| Formula | Space group | System | Functional | Remark | Result |
|---|---|---|---|---|---|
| SiH₃* on CsCl-structured RuSi(110), Ru/Si-terminated, precovered with 13.4 O nm⁻² | - | supercell area of 0.97 nm² | rev-vdW-DF2 | the surface itself rearranges; the layer rearranges into a lower form than its reference; the layer has a lower arrangement that the search missed; may include a further rebuilding of the surface | shortest bond from adsorbate Si to surface Si 2.35 Å; Si–H bond length in the adsorbate 1.49 Å |
| beta-gallium oxide | - | Nb substituting for Ga, charge +1, spin 1/2, on the Ga site with 6 O at a mean 2.00 Å, about Cs symmetry, nucleus: Nb with 6 O at 1.97 to 2.14 Å, part of the defect and with the most spin | DD-PBE0 on HSE06 geometries | - | integrated spin magnetization in the atom's Voronoi volume 0.788 electrons |
| surface obtained by adding 28.6 H atoms per nm² to bare Mo(110) | - | recoil ejection of MoH2 from the surface, outward-normal kick to the whole MoH₂ group, 6 Mo-Mo and 5 Mo-H bonds to the surface, Mo 1.59 Å below the highest atom, 0.84 nm² cell, 0 K | PBEsol on r²SCAN geometries | the same calculation in r2SCAN missed its lab check on differences between elements' cohesive energies | unrelaxed removal energy of neutral MoH₂ (all atoms fixed) 8.44 eV |
| rutile TiO2 | P42/mnm | vacancy of Ti, net spin 1 μB at charge -1 and 0 μB at charge -2, in a metastable form at charge -2 | HISS | one charge is never the lowest (negative U); depends on the cell's size; such values missed their lab check | vertical emission energy for radiative capture of an electron by the defect in charge state -1 0.18 eV; E_abs for electron photoemission to the conduction band from q = -2 (vertical) 3.69 eV |
| a-GaZnO (Ga:Zn = 1:1) | - | O atom (neighbours Ga at 1.86 Å (which has 4 O), Ga at 1.89 Å (4 O), Zn at 1.97 Å (4 O)), quenched structure 8, no defects, broadening of 1 eV, energy axis shifted so the ZnO peak matches experiment | LAK with a full core hole on r²SCAN geometries | not checked against measurements; a learned potential made the glass | O K-edge XANES peak height (absolute cross section, peak 1 of 4) 0.97 Mb; O K-edge XANES peak height (absolute cross section, 2nd of 4 peaks) 1.14 Mb; maximum cross-section of the 3rd of 4 peaks in the O K-edge absorption spectrum 0.35 Mb; peak absorption cross section σ_peak at the oxygen K edge (4th peak out of 4) 0.35 Mb |
| Ti2CN | I41/amd | Cr migration by the vacancy mechanism, an ordered alloy, on Ti's site, paired with a vacancy of Ti | PBEsol on r²SCAN geometries | the same calculation in r2SCAN missed its lab check; diffusion in real samples may be far faster | Ea for diffusion, equilibrium cv, vs. bulk Ti 10.06 eV |
| La/K co-doped perovskite BaTiO₃ (1 La_Ba + 1 K_Ba per 8 f.u.) | - | lowest-energy configuration found, zero stress, space group Cm, pseudocubic axes with a ≤ b ≤ c | r²SCAN+rVV10 | this method missed its lab check; the cell is polar, so this may be a frozen ferroelectric's response | frequency of the a-polarised soft phonon 166 cm^-1; wavenumber of the soft transverse optical phonon polarised along b 166 cm^-1; ω_soft (E ∥ c) 83 cm^-1; fractional soft-mode contribution to ε_ion along a 0.13; fraction of the b-axis ionic permittivity due to the soft mode 0.13; fractional soft-mode contribution to ε_ion along c 0.15 |
| a-InGaO (In:Ga = 1:2) | - | O atom (bonded to 2 In and 1 Ga; 1.64 Å from the defect) at an O vacancy holding two H (charge +2; as one H on metal and a hydroxyl; the missing O was bonded to 1 In and 2 Ga; nearest metals Ga at 1.9 Å, In at 2.2 Å, Ga at 2.5 Å, Ga at 2.8 Å and Ga at 3.6 Å) | LAK on r²SCAN geometries | such values missed their lab check; a learned potential made the glass | ¹⁷O quadrupolar coupling constant C_Q -3.11 MHz |
| intermediate in the aqueous oxidation of the Si-Si bond of Si(OH)-Si at a corner of a ten-atom cage cut from silicon and capped with H, as on a (111) face (a cluster model of silicon) by H2O2 with HCl | - | 3 further explicit waters, etchant at 1 mol/L, its parts already together, multistep oxidation; at this point: adduct | B3LYP-D4/C-PCM | - | Si(central)–Si(leaving) bond length 2.353 Å |
| hydroxylated α-Al₂O₃(0001) surface with 15.3 nm⁻² of bridging OH | - | reaction O-H* + Al2Me6 → O-Al2Me5* + CH4 (first ligand exchange), cell area 1.37 nm² | RPBE//r²SCAN+rVV10 | not checked against measurements; a bond of the adsorbed molecule has already changed; that state lies past the path's highest saddle | ΔE_ads of the pre-reaction complex (negative when bound) 0.18 eV |
| wurtzite gallium nitride | P6₃mc | defect pair of Cd substituting for Ga and Mn substituting for Ga, charge 0, spin 3/2, about Cs symmetry, nucleus: Ga with 4 N at 1.89 to 2.01 Å, 3.24 Å from the atom with the most spin, mean of 2 alike | r²SCAN on HSE06 geometries | the isotropic part lacks core polarization; in a test radical the isotropic part was over 25% off the all-electron value | ⁶⁹Ga isotropic hyperfine coupling 28.7 MHz; b(⁶⁹Ga) (axial hf term, A∥ = a + 2b) 1.64 MHz |
| β-Si₃N₄(0001) surface terminated with 6.0 NH₂ and 6.0 NH per nm² | - | band of the less bonded N-H stretch of hydrogen-bonded NH2 bonded to Hf and Si (one mode per cell) at the reacting site after the step N-H* + HfCl4 → N-HfCl3* + HCl, 1.5 nm² surface cell | DFT (PBEsol) | such values missed their lab check in r2SCAN+rVV10; the product may have lower forms | harmonic wavenumber 3369 cm^-1 |
| a-InGaZnO₄ surface with an areal OH density of 6.9 × 10¹⁴ cm⁻² | - | reaction O-H* + ZnMe2 → O-ZnMe* + CH4 (first ligand exchange), cell area 1.16 nm² | transition-state theory on RPBE//r²SCAN+rVV10 | r2SCAN+rVV10 missed its lab check on barriers; one patch of a glass that a learned potential made | log_10 r for barrier crossing from the gas phase (r in s⁻¹ per unoccupied site, p = 1 Torr, T = 100 °C) -9.5; log_10 r for barrier crossing from the gas phase (r in s⁻¹ per unoccupied site, p = 1 Torr, T = 200 °C) -7.3; log_10 r for barrier crossing from the gas phase (r in s⁻¹ per unoccupied site, p = 1 Torr, T = 300 °C) -5.8; log_10 r for barrier crossing from the gas phase (r in s⁻¹ per unoccupied site, p = 1 Torr, T = 400 °C) -4.8 |
| copper | Fm-3m | (100) cleavage with Ir replacing Cu atoms at the fracture plane, 3.92 Ir atoms/nm² (1 per 4 primitive surface cells), charge-neutral supercell, cleaved between atomic layers 1.79 Å apart | r²SCAN+rVV10 on r²SCAN geometries | the same calculation in r2SCAN missed its lab check | change in relaxed work of separation per Ir atom (bulk-to-surface segregation energy, negative if embrittling) 0.64 eV; relaxed (W_sep − W_sep,pure)/W_sep,pure 9.8 % |
| amorphous 1:1:2 indium-gallium-zinc oxide | - | H atom (neighbours Zn at 1.61 Å (which has 3 O), Ga at 1.72 Å (4 O); nearest O at 2.29 and 2.53 Å) at an O vacancy holding one H (charge -1; as H on metal; the missing O was bonded to 1 In, 1 Ga and 2 Zn; nearest metals In at 1.6 Å, Ga at 1.6 Å, Zn at 2.5 Å, Ga at 2.9 Å and Zn at 2.9 Å) | DFT (r2SCAN) | such values missed their lab check, which had only other elements; a learned potential made the glass; metals trap two of the electrons, and in HSE06 such forms are almost never as stable as charge +1 | ²H NMR quadrupolar coupling parameter C_Q 0.066 MHz; electric field gradient asymmetry parameter 0.62 |
| bilayer of α-In2Se3-type Al2Se3 (fourfold side down) on α-In2Se3-type Al2Se3 (fourfold side up) with its upper layer shifted 5/12 of the cell's long diagonal from AcBbA AbBcA stacking | - | sites lettered from the bottom, anions in capitals, AcBbA BcCaB is at 1/3 | r²SCAN+rVV10 | not checked against measurements | relative energy (AcBbA BcCaB stacking taken as zero) 7.63 meV per unit cell; spacing of the atomic planes bounding the van der Waals gap 3.396 Å; ΔV (top vacuum − bottom vacuum) 5.9 mV |
| gaseous AsH(NEt2)2 | - | name: bis(diethylamino)arsine | ωB97M-V//ωB97X-D3(BJ) | not checked against measurements; the ion is at best metastable | electron affinity E(optimized neutral) − E(optimized anion) -0.57 eV; vertical detachment energy (VDE) of the anion 0.95 eV |
| diamond(100)-(2×1), with one H on each dimer atom, after adsorbing 1.0 O per nm² | - | reaction O(g) → O(surface), 1.01 nm² supercell | rev-vdW-DF2//r²SCAN+rVV10 | r2SCAN+rVV10 missed its lab check on metals; a rebuilt layer, which a real surface needn't reach | coverage-averaged reaction energy, 0 → this coverage -4.76 eV |
| a-GaZnO (Ga:Zn = 1:5) | - | Zn atom (bonded to 3 O; to 4 O without the defect; 2.02 Å from the defect) at an O vacancy (charge 0; the missing O was bonded to 4 Zn; nearest metals Zn at 1.6 Å, Zn at 1.7 Å, Zn at 1.7 Å, Zn at 2.0 Å and Zn at 3.1 Å) | DFT (r2SCAN) | not checked against measurements; a learned potential made the glass; with the core hole its sign may differ | ΔEB(Zn 1s, initial state) with respect to the pristine-film Zn average 0.58 eV; defect-induced initial-state shift in the Zn 1s binding energy of the same atom 0.86 eV |
| free-standing (100) slab of polar orthorhombic (Pca21) HfO₂ with 6 cation layers | - | c-polar, clean 1×2 slab cell, 1 Zr substituting Hf per 51 Å² cell, dopants mid-film | r²SCAN+rVV10 | not checked against measurements | average effective coordination number of Zr 6.5; average bond length around zirconium 2.133 Å; ⟨q_Bader⟩ of Zr 2.68 e; avg. bond-vector change (far from dopants) 0.01 Å |
| scission of the Si–N bond of Si(NH₂)₂–NH in the SiNx ring cluster Si(NH₂)₂NH(SiH₂NH)₃ by HF accompanied by H₃O⁺ in aqueous solution | - | associative mechanism, 3 additional explicit waters, preformed etchant complex at 1 mol/L | PBE0-D3(BJ)/SMD//B3LYP-D4 | this method missed its lab check | G(reactant complex) − G(separated reactants) at 25 °C -39.0 kJ mol⁻¹; relative Gibbs energy of TS1 (Si-O formation, 25 °C, separated reactants taken as zero) -16.4 kJ mol⁻¹; G(first intermediate, adduct) − G(separated reactants) at 25 °C -46.0 kJ mol⁻¹; free energy of the second transition state (2 hydrogen transfers) with respect to the isolated reactants at 25 °C -39.3 kJ mol⁻¹; G(INT2, adduct) − G(separated reactants) at 25 °C -77.1 kJ mol⁻¹; Gibbs free energy of TS3 (3 H transfers) relative to the separated reactants at 25 °C -52.1 kJ mol⁻¹ |
| a-GaZnO (Ga:Zn = 2:1) | - | Ga atom (bonded to 4 O; 3.07 Å from the defect) at interstitial H (charge -1; as a hydroxyl; nearest metals Ga at 2.5 Å, Ga at 2.7 Å, Ga at 3.1 Å, Ga at 3.3 Å and Ga at 3.3 Å) | LAK on r²SCAN geometries | such values missed their lab check; a learned potential made the glass; metals trap two of the electrons; includes a lasting rearrangement of the glass | ⁷¹Ga C_Q 15.4 MHz |
| step HCOOH* → COOH* + H* on DMPD-precovered Ru(0001) (1.3 DMPD/nm²) | - | 1.59 nm² cell, dmpd: 2,4-dimethylpentadienyl | harmonic transition-state theory on RPBE//rev-vdW-DF2 | the saddle has no imaginary mode on a rigid slab; any barrier to entering the layer is left out | common logarithm of the reaction probability per surface collision from the gas phase at 300 °C, layer blocking not included -8.2 |
| diffusion of the pair of substitutional Sb and a vacancy on Si sites along the (211) twin boundary in C11b MoSi2 | - | - | DFT (PBEsol) | not checked against measurements | migration energy along [1-20] 2.19 eV; migration energy along [21-5] 2.19 eV; lowest-direction migration energy relative to bulk 1.22 eV |